Task: estimate the r2SCAN meta-GGA result for RbK2ScCl6 [R-3] (+1% uniaxial strain along [11-20]).
Answer: lowest Γ-point phonon frequency excluding acoustic modes (imaginary reported as negative) 58.80 cm-1, relative permittivity εr (electronic contribution, averaged over directions) 2.442 and isotropically averaged refractive index n(λ → ∞) 1.563